Computed values

At the ωB97M-V//ωB97X-D3(BJ) level, gaseous 1,2,4,5-C6H2F4 (name: 1,2,4,5-tetrafluorobenzene) shows a C 2p character of the orbital vacated on vertical ionization of 73 %, a F 2p character of the orbital vacated on vertical ionization of 23 %, an ionized-orbital character not attributable to occupied free-atom shells (vertical ionization) of 5 % and a root-mean-square orbital radius r_rms of the electron removed by vertical ionization of 1.9 Å.
According to ωB97M-V//ωB97X-D3(BJ), gaseous LaHEt2 (name: diethylhydridolanthanum) has a C 2p character of the orbital vacated on vertical ionization of 64 %, a La 5d character of the orbital vacated on vertical ionization of 18 %, a H 1s character of the orbital vacated on vertical ionization of 9 % and a root-mean-square orbital radius r_rms of the electron removed by vertical ionization of 1.6 Å.
At the ωB97M-V//ωB97X-D3(BJ) level, gaseous tBuF (name: tert-butyl fluoride) shows a C 2p character of the orbital vacated on vertical ionization of 58 %, a F 2p character of the orbital vacated on vertical ionization of 25 %, a H 1s character of the orbital vacated on vertical ionization of 13 % and a root-mean-square orbital radius r_rms of the electron removed by vertical ionization of 1.7 Å.
At the ωB97M-V//ωB97X-D3(BJ) level, gaseous Ru(dmbd)(CO)3 (name: tricarbonyl(2,3-dimethylbutadiene)ruthenium) shows a C 2p character of the orbital vacated on vertical ionization of 44 %, a Ru 4d character of the orbital vacated on vertical ionization of 34 %, a C 2s character of the orbital vacated on vertical ionization of 8 %, an O 2p character of the orbital vacated on vertical ionization of 6 %, a H 1s character of the orbital vacated on vertical ionization of 5 % and a root-mean-square orbital radius r_rms of the electron removed by vertical ionization of 2.0 Å.
According to ωB97M-V//ωB97X-D3(BJ), gaseous SnMe3(CH2Ph) (name: (benzyl)trimethyltin) has a C 2p character of the orbital vacated on vertical ionization of 88 %, a Sn 5p character of the orbital vacated on vertical ionization of 6 % and a root-mean-square orbital radius r_rms of the electron removed by vertical ionization of 2.4 Å.
According to ωB97M-V//ωB97X-D3(BJ), gaseous Si(vinyl)Cl3 (name: trichloro(vinyl)silane) has a C 2p character of the orbital vacated on vertical ionization of 83 %, a Cl 3p character of the orbital vacated on vertical ionization of 14 % and a root-mean-square orbital radius r_rms of the electron removed by vertical ionization of 1.7 Å.
According to ωB97M-V//ωB97X-D3(BJ), gaseous nBu (name: butyl radical) has a C 2p character of the orbital vacated on vertical ionization of 88 %, a H 1s character of the orbital vacated on vertical ionization of 11 % and a root-mean-square orbital radius r_rms of the electron removed by vertical ionization of 1.4 Å.
At the ωB97M-V//ωB97X-D3(BJ) level, gaseous ZnH(vinyl) (name: hydrido(vinyl)zinc) shows a C 2p character of the orbital vacated on vertical ionization of 81 %, a H 1s character of the orbital vacated on vertical ionization of 13 % and a root-mean-square orbital radius r_rms of the electron removed by vertical ionization of 1.6 Å.
According to ωB97M-V//ωB97X-D3(BJ), gaseous GaCl2(OPh) (name: dichloro(phenoxo)gallium) has a C 2p character of the orbital vacated on vertical ionization of 81 %, an O 2p character of the orbital vacated on vertical ionization of 15 % and a root-mean-square orbital radius r_rms of the electron removed by vertical ionization of 2.0 Å.
According to ωB97M-V//ωB97X-D3(BJ), gaseous AlCpCl2 (name: dichloro(cyclopentadienyl)aluminium) has a C 2p character of the orbital vacated on vertical ionization of 77 %, a Cl 3p character of the orbital vacated on vertical ionization of 20 % and a root-mean-square orbital radius r_rms of the electron removed by vertical ionization of 2.1 Å.
At the ωB97M-V//ωB97X-D3(BJ) level, gaseous CH2=CMeCOOMe (name: methyl methacrylate) shows a C 2p character of the orbital vacated on vertical ionization of 83 %, a H 1s character of the orbital vacated on vertical ionization of 8 %, an O 2p character of the orbital vacated on vertical ionization of 7 % and a root-mean-square orbital radius r_rms of the electron removed by vertical ionization of 1.6 Å.
According to ωB97M-V//ωB97X-D3(BJ), gaseous GaEt (name: ethylgallium) has a C 2p character of the orbital vacated on vertical ionization of 37 %, a Ga 4p character of the orbital vacated on vertical ionization of 26 %, a Ga 4s character of the orbital vacated on vertical ionization of 23 %, a H 1s character of the orbital vacated on vertical ionization of 6 %, an ionized-orbital character not attributable to occupied free-atom shells (vertical ionization) of 5 % and a root-mean-square orbital radius r_rms of the electron removed by vertical ionization of 1.9 Å.
According to ωB97M-V//ωB97X-D3(BJ), gaseous SiCpF (name: (cyclopentadienyl)fluorosilicon) has a C 2p character of the orbital vacated on vertical ionization of 57 %, a Si 3p character of the orbital vacated on vertical ionization of 21 %, a Si 3s character of the orbital vacated on vertical ionization of 14 %, a F 2p character of the orbital vacated on vertical ionization of 4 % and a root-mean-square orbital radius r_rms of the electron removed by vertical ionization of 1.9 Å.
At the ωB97M-V//ωB97X-D3(BJ) level, gaseous SnH2Me2 (name: dihydridodimethyltin) shows a C 2p character of the orbital vacated on vertical ionization of 69 %, a Sn 5p character of the orbital vacated on vertical ionization of 20 %, a H 1s character of the orbital vacated on vertical ionization of 6 % and a root-mean-square orbital radius r_rms of the electron removed by vertical ionization of 1.9 Å.
According to ωB97M-V//ωB97X-D3(BJ), gaseous ZnMe(iPr) (name: isopropyl(methyl)zinc) has a C 2p character of the orbital vacated on vertical ionization of 75 %, a H 1s character of the orbital vacated on vertical ionization of 13 %, a C 2s character of the orbital vacated on vertical ionization of 5 %, an ionized-orbital character not attributable to occupied free-atom shells (vertical ionization) of 4 % and a root-mean-square orbital radius r_rms of the electron removed by vertical ionization of 2.1 Å.
According to ωB97M-V//ωB97X-D3(BJ), gaseous SrMe2 (name: dimethylstrontium) has a C 2p character of the orbital vacated on vertical ionization of 83 %, a C 2s character of the orbital vacated on vertical ionization of 8 %, an ionized-orbital character not attributable to occupied free-atom shells (vertical ionization) of 6 % and a root-mean-square orbital radius r_rms of the electron removed by vertical ionization of 2.3 Å.
At the ωB97M-V//ωB97X-D3(BJ) level, gaseous GeMe3(OH) (name: hydroxytrimethylgermane) shows a C 2p character of the orbital vacated on vertical ionization of 46 %, an O 2p character of the orbital vacated on vertical ionization of 37 %, a Ge 4p character of the orbital vacated on vertical ionization of 6 %, a H 1s character of the orbital vacated on vertical ionization of 4 % and a root-mean-square orbital radius r_rms of the electron removed by vertical ionization of 1.9 Å.
According to ωB97M-V//ωB97X-D3(BJ), gaseous MnMe(CO)2 (name: dicarbonyl(methyl)manganese) has a C 2p character of the orbital vacated on vertical ionization of 37 %, a Mn 3d character of the orbital vacated on vertical ionization of 36 %, an O 2p character of the orbital vacated on vertical ionization of 18 %, a Mn 4s character of the orbital vacated on vertical ionization of 5 % and a root-mean-square orbital radius r_rms of the electron removed by vertical ionization of 1.9 Å.
According to ωB97M-V//ωB97X-D3(BJ), gaseous cod (name: 1,5-cyclooctadiene) has a C 2p character of the orbital vacated on vertical ionization of 89 %, a H 1s character of the orbital vacated on vertical ionization of 9 % and a root-mean-square orbital radius r_rms of the electron removed by vertical ionization of 1.7 Å.
According to ωB97M-V//ωB97X-D3(BJ), gaseous SnEt4 (name: tetraethyltin) has a C 2p character of the orbital vacated on vertical ionization of 65 %, a Sn 5p character of the orbital vacated on vertical ionization of 18 %, a H 1s character of the orbital vacated on vertical ionization of 13 % and a root-mean-square orbital radius r_rms of the electron removed by vertical ionization of 2.3 Å.
According to ωB97M-V//ωB97X-D3(BJ), gaseous SnMe2F2 (name: difluorodimethyltin) has a C 2p character of the orbital vacated on vertical ionization of 65 %, a F 2p character of the orbital vacated on vertical ionization of 14 %, a Sn 5p character of the orbital vacated on vertical ionization of 11 %, a H 1s character of the orbital vacated on vertical ionization of 5 % and a root-mean-square orbital radius r_rms of the electron removed by vertical ionization of 2.1 Å.
According to ωB97M-V//ωB97X-D3(BJ), gaseous TiCpMe3 (name: (cyclopentadienyl)trimethyltitanium) has a C 2p character of the orbital vacated on vertical ionization of 89 %, a Ti 3d character of the orbital vacated on vertical ionization of 7 % and a root-mean-square orbital radius r_rms of the electron removed by vertical ionization of 1.9 Å.
According to ωB97M-V//ωB97X-D3(BJ), gaseous ZnMe2(NH3) (name: amminedimethylzinc) has a C 2p character of the orbital vacated on vertical ionization of 86 %, a C 2s character of the orbital vacated on vertical ionization of 7 %, an ionized-orbital character not attributable to occupied free-atom shells (vertical ionization) of 4 % and a root-mean-square orbital radius r_rms of the electron removed by vertical ionization of 2.0 Å.
According to ωB97M-V//ωB97X-D3(BJ), gaseous B(allyl)Me2 (name: (allyl)dimethylborane) has a C 2p character of the orbital vacated on vertical ionization of 87 %, a H 1s character of the orbital vacated on vertical ionization of 5 %, a B 2p character of the orbital vacated on vertical ionization of 4 % and a root-mean-square orbital radius r_rms of the electron removed by vertical ionization of 1.8 Å.
According to ωB97M-V//ωB97X-D3(BJ), gaseous B(tBu)Cl2 (name: (tert-butyl)dichloroborane) has a C 2p character of the orbital vacated on vertical ionization of 45 %, a Cl 3p character of the orbital vacated on vertical ionization of 29 %, a H 1s character of the orbital vacated on vertical ionization of 13 %, a B 2p character of the orbital vacated on vertical ionization of 6 % and a root-mean-square orbital radius r_rms of the electron removed by vertical ionization of 2.1 Å.
According to ωB97M-V//ωB97X-D3(BJ), gaseous In(allyl)2 (name: bis(allyl)indium) has a C 2p character of the orbital vacated on vertical ionization of 39 %, an In 5p character of the orbital vacated on vertical ionization of 31 %, an In 5s character of the orbital vacated on vertical ionization of 21 %, an ionized-orbital character not attributable to occupied free-atom shells (vertical ionization) of 5 % and a root-mean-square orbital radius r_rms of the electron removed by vertical ionization of 2.4 Å.
At the ωB97M-V//ωB97X-D3(BJ) level, gaseous iBu (name: isobutyl radical) shows a C 2p character of the orbital vacated on vertical ionization of 89 %, a H 1s character of the orbital vacated on vertical ionization of 9 % and a root-mean-square orbital radius r_rms of the electron removed by vertical ionization of 1.4 Å.
According to ωB97M-V//ωB97X-D3(BJ), gaseous SnCpMe3 (name: (cyclopentadienyl)trimethyltin) has a C 2p character of the orbital vacated on vertical ionization of 99 % and a root-mean-square orbital radius r_rms of the electron removed by vertical ionization of 1.8 Å.
At the ωB97M-V//ωB97X-D3(BJ) level, gaseous CF2Br (name: bromodifluoromethyl radical) shows a C 2p character of the orbital vacated on vertical ionization of 39 %, a Br 4p character of the orbital vacated on vertical ionization of 24 %, a F 2p character of the orbital vacated on vertical ionization of 19 %, a C 2s character of the orbital vacated on vertical ionization of 13 %, an ionized-orbital character not attributable to occupied free-atom shells (vertical ionization) of 5 % and a root-mean-square orbital radius r_rms of the electron removed by vertical ionization of 1.5 Å.
At the ωB97M-V//ωB97X-D3(BJ) level, gaseous BMe2(OMe) (name: methoxydimethylborane) shows a C 2p character of the orbital vacated on vertical ionization of 49 %, an O 2p character of the orbital vacated on vertical ionization of 26 %, a B 2p character of the orbital vacated on vertical ionization of 9 %, a H 1s character of the orbital vacated on vertical ionization of 8 % and a root-mean-square orbital radius r_rms of the electron removed by vertical ionization of 1.8 Å.
According to ωB97M-V//ωB97X-D3(BJ), gaseous MoO2(acac)2 (name: bis(acetylacetonato)dioxomolybdenum) has a C 2p character of the orbital vacated on vertical ionization of 59 %, an O 2p character of the orbital vacated on vertical ionization of 36 % and a root-mean-square orbital radius r_rms of the electron removed by vertical ionization of 1.8 Å.
According to ωB97M-V//ωB97X-D3(BJ), gaseous Ta(iPr)F4 (name: tetrafluoro(isopropyl)tantalum) has a C 2p character of the orbital vacated on vertical ionization of 53 %, a Ta 5d character of the orbital vacated on vertical ionization of 18 %, a H 1s character of the orbital vacated on vertical ionization of 17 %, a F 2p character of the orbital vacated on vertical ionization of 4 %, a Ta 6s character of the orbital vacated on vertical ionization of 4 % and a root-mean-square orbital radius r_rms of the electron removed by vertical ionization of 1.8 Å.